Calculated properties

Calculations on the (100) surface of InGa3Al2P6 (C2) (17.6 Å film) with N12-SX yield an EA of 3.94 eV.
Calculations on the (100) surface of Ga3NP2 (I-4m2) (5.5 Å film) with r2SCAN meta-GGA yield an EA of 4.66 eV.
Calculations on the (10-10) surface of Cs2Sb2Al2O7 (P-3m1) (9.9 Å film) with r2SCAN meta-GGA yield an EA of 2.69 eV.
With rVV10, we obtain for a sheet of CaSn2Br6 (C2/m) (3 layers) an EA of 4.24 eV.
With LAK, we obtain for a sheet of Sb6SeTe8 an EA of 4.12 eV.
Calculations on a (100) film of KGeF3 (slab thickness of about 14 Å, indexed in the ordered cell, K atoms nearest the surface replaced with Cs) with HSE06 hybrid DFT yield an EA of 0.65 eV.
Calculations on a (010) film of BiScS2 (~7 Å thick ({11-20} of the parent hexagonal lattice), outermost Sc replaced by La) with HSE06 hybrid DFT (remark: doubtful: the cells may differ in a second way, such as a distortion that only some of them made, so their differences needn't come from the stated change) yield an EA of 2.59 eV.
With WC, we obtain for the (11-20) surface of Hg2Zn2SeTe3 (P3m1) (4.4 Å film) an EA of 3.35 eV.
Calculations on a sheet of Bi2Sb2Ga2Te9 (C2/m) (number of layers: 1) with HSE06 hybrid DFT (remark: doubtful: this k-mesh is coarse for a metal) yield an EA of 4.44 eV.
Calculations on a sheet of Al2Te5 (C2/m) (1 layer) with vdW-DF-C09 yield an EA of 3.48 eV.
With HSEsol, we obtain for the (101) surface of cassiterite (SnO2) (thickness t = 13.3 Å) an EA of 6.11 eV. Measurements on SnO2 (P42/mnm) find an electron affinity of 4.3 eV.
With LAK, we obtain for the (110) surface of Ge3Si (P21/m) (10.1 Å layer with hydrogen surface passivation) an EA of 3.04 eV.